Computed values

- (0 0 1)-oriented B1 hafnium(III) nitride surface, thickness t = 13.6 Å: PET-MAD-S 1.6 (machine-learned potential) surface energy 1.43 J/m2